Computed values

| Compound | Space group | System | lab value | Theory | Remark | Result |
|---|---|---|---|---|---|---|
| MnTa2F12 | - | neutral F monovacancy (site 6 of 6) in a sheet, 30-atom cell, μ_i = μ_i(pure element) | - | r²SCAN+rVV10 | - | formation energy 5.79 eV |
| In2Ga4Te3S3 | Cm | sheet, 2 layers | - | rVV10 | doubtful | ionization energy 5.81 eV |
| KCr3S5 | C2/m | neutral Cr monovacancy (site 4 of 4), simulation box of 36 atoms | - | TASK | not the ground state | computed widest gap near the Fermi level 0.270 eV; computed gap between filled and empty levels 0.000 eV |
| Y4NbN5 | I4 | (110) facet, 5.3 Å slab | - | r²SCAN+SOC | - | computed band gap 0.00 eV |
| ordered ZnS0.75Se0.25 | Cm | I-for-S substitution (site 1 of 6), site fraction 1/12 | - | PBEsol | - | substitution energy 2.29 eV |
| DyNi2Ge2 | I4/mmm | - | - | HSE12 | - | density of states within about 0.2 eV of the Fermi level 0.389 states/eV per atom; spin polarisation near the Fermi level -7.04 %; largest spin moment on one atom 5.073 μB |
| PbClBr | Pnma | (110) facet, 7.8 Å slab | - | vdW-DF3-opt2 | doubtful: it includes the strain energy of another functional's geometry | surface energy 0.31 J/m² |
| CoPt2Ni | I4/mmm | (100) facet, 5.7 Å slab | - | r2SCAN | - | mean distance to the nearest neighbour 2.594 Å; distance between the film's outermost nuclei 3.792 Å; shortest distance between two atoms 2.560 Å |
| Na2CdSnBr6 | R3 | In-for-Sn substitution, site fraction 1/4 | - | HSE06 | - | computed widest gap near the Fermi level 1.049 eV; computed gap between filled and empty levels 0.831 eV; net spin moment of the cell 1 μB; largest spin moment on one atom 0.365 μB |
| Sr2MnNi3Ge4 | C222 | Fe substituting for Ni (5-fold site), 1 in 9 | - | PBEsol | doubtful: it relaxed to a cell whose proportions differ from the given one's by over 8% | substitution energy 1.03 eV |
| GaAl7Sb2As6 | Pmm2 | - | - | SevenNet-l3i5 (machine-learned potential) | - | volume 25.6 Å³ per atom |
| K2PbSn2Se4 | C2/m | - | - | LDA | - | electron effective mass 0.27 electron masses |
| SnHg3S4 | I-42m | (100) facet, 6.0 Å slab | - | HSE06 | - | ionization energy 6.47 eV |
| W2C (tungsten hemicarbide) | - | (11-20) slab, thickness of about 10 Å, with substitution of the outermost W by Nb | - | PBEsol | - | work function 3.39 eV |
| Sc4ZrCu5 | P4/mmm | (110) facet, 9.0 Å slab | - | HSE06 | - | density of states within about 0.2 eV of the Fermi level 0.759 states/eV per atom |
| ordered AlP0.5Sb0.5 | Pmn2_1 | - | - | vdW-DF2 | - | elastic Debye temperature 364.6 K |
| CaLa2Pt2 | P4/mbm | neutral native Pt interstitial, 30-atom cell, μ_i = μ_i(pure element) | - | r2SCAN | - | formation energy -0.50 eV |
| CoAsTe | P2_13 | (001) facet, 5.9 Å slab | - | HISS | - | ionization energy 5.55 eV |
| Sr2Ca2Bi2S | I4/mmm | (100) surface, 5.2 Å film | - | r2SCAN | - | ionization energy 3.51 eV |
| Nb4SnSe8 | F-43m | (001) facet, 15.8 Å slab | - | LDA | doubtful: it includes the strain energy of another functional's geometry | surface energy 0.45 J/m² |
| Zr2IClBr4 | Amm2 | - | - | r²SCAN+D3(BJ) | doubtful: the cells may differ in a second way, such as a distortion that only some of them made, so their differences needn't come from the stated change | energy of mixing from ZrIBr2 and ZrClBr2 in the Cmcm structure -4.283 meV/atom |
| Ni3Cu2Al | P-3 | neutral H interstitial, simulation box of 36 atoms | - | PBEsol | - | density of states within about 0.4 eV of the Fermi level 0.814 states/eV per atom |
| ZrTiPd2 | P4/mmm | - | - | r2SCAN | - | computed band gap 0.00 eV |
| ScPtGe | Pnma | (001) surface, 14.8 Å film | - | HSE03 | - | work function 3.51 eV |
| heazlewoodite-type nickel subselenide | - | (0001) facet, 14.2 Å slab | - | r2SCAN | - | density of states within about 0.2 eV of the Fermi level 0.678 states/eV per atom |
| Cr2AlC (chromium aluminium carbide) | R3m | (11-20) facet, 5.6 Å slab | - | r2SCAN | doubtful | work function 4.07 eV |
| Ba2CdSe2F2 | P-4m2 | S substituting for F (site 1 of 2), 1 in 8 | - | r2SCAN | - | lattice constant a 4.363 Å; lattice constant c 9.568 Å; mean distance from the doped site to its 4 nearest neighbours 2.864 Å; change in volume per atom 3.625 % |
| TiPtS2Se2 | Pm | I substituting for Se (next to 1 Pt and 2 Ti), 1 in 8 | - | optB88-vdW | doubtful: it includes the strain energy of another functional's geometry | substitution energy 0.01 eV |
| GeSi6 | I4_1/amd | Ga-for-Si substitution (site 1 of 3), with 4.17% gallium | - | HSE06 | - | computed widest gap near the Fermi level 0.723 eV; computed gap between filled and empty levels 0.000 eV |
| IrCu2 | P-3m1 | Pd-for-Cu substitution, site fraction 1/18 | - | r2SCAN | - | density of states within about 0.4 eV of the Fermi level 0.682 states/eV per atom |
| Ba2AuAg3Sn4 | P-4m2 | neutral Ba monovacancy, simulation box of 30 atoms | - | HSE06 | - | density of states within about 0.4 eV of the Fermi level 0.431 states/eV per atom |
| Mg2SiO4 | I-42d | - | Mg2SiO4 (forsterite, Pnma): band gap 8.8 eV (298 K, approximate value) | LDA | - | computed widest gap near the Fermi level 4.306 eV; computed gap between filled and empty levels 4.306 eV |